Computed values

InPt$_{2}$Ba$_{2}$ (space group C2/c, no. 15) by r2SCAN+SOC => density of electronic states g(E) within roughly 0.2 eV on either side of the Fermi level 0.373 states/eV per atom
ordered Mg$_{0.5}$Zn$_{0.5}$Te(110) (space group I$\bar{4}$2d, no. 122), 15.5 Å film by HSE06 => computed smallest valence-to-conduction band gap at the same k-point 2.887 eV
Ni$_{3}$Co$_{3}$Mn$_{2}$ (space group P4mm, no. 99), neutral nickel vacancy ($\mathrm{V_{Ni}}$) (next to 4 Co, 4 Mn and 4 Ni), 32-atom cell, from the pure elements by r²SCAN => defect formation enthalpy ΔH$_{f}$ 1.88 eV
Y$_{2}$Sb(100) (space group I4/mmm, no. 139), 4.4 Å film by GGA-PBEsol => work function Φ 3.25 eV
Ti4MnSe8 (space group F-43m), (001) surface, 10.4 Å film by r²SCAN => magnetization M 0.54 μ_B/atom
AlCa$_{2}$F$_{8}$(100) (space group C2/m, no. 12), 4.4 Å film by HISS (remark: doubtful: it includes the strain energy of another functional's geometry) => γ$_{surf}$ 0.57 J/m²
Ag2SnSSe2 (space group Cmc21), (010) surface, 3.6 Å film by LDA (remark: doubtful: it includes the strain energy of another functional's geometry) => γ$_{surf}$ 0.37 J/m²
ordered Hf$_{0.5}$Zr$_{0.5}$Zn$_{2}$(100) (space group Immm, no. 71), 6.4 Å film by r²SCAN => computed electronic band gap 0.00 eV
In2Ga3AlSb6 (space group P-4m2), Si substituting for Sb (site 1 of 3), 1 in 12 by HSE06 (remark: doubtful: it includes the strain energy of another functional's geometry) => substitutional energy 1.39 eV
Ba2SrAg (space group Pnma), (100) surface, 8.5 Å film by GGA-PBEsol => work function Φ 2.33 eV
Al$_{2}$Fe (space group Fd$\bar{3}$m, no. 227) by HSE12s => density of electronic states g(E) within roughly 0.4 eV on either side of the Fermi level 0.291 states/eV per atom
WMoAl2 (space group P4mm), neutral W-on-Mo antisite, 32-atom cell, from the pure elements by HSE06 (remark: doubtful: it includes the strain energy of another functional's geometry) => defect formation enthalpy ΔH$_{f}$ 0.30 eV
AlGa$_{7}$P$_{4}$As$_{4}$ (space group R3m, no. 160) by r²SCAN => length of lattice vector a 3.933 angstrom, cell parameter along the c axis 77.09 angstrom
Ag2InGaSe2Te2 (space group C2), (100) surface, 12.5 Å film by HSE06 => computed electronic band gap 0.95 eV
Hg$_{5}$Ag$_{3}$Sc$_{2}$Y$_{2}$ (space group P1, no. 1) by PET-OMat-S (machine-learned potential) => volume 22.2 Å3/atom
CaScTaIr2 (space group I-4m2), (100) surface, 6.5 Å film by HSE12s (remark: doubtful: it includes the strain energy of another functional's geometry) => γ$_{surf}$ 1.68 J/m²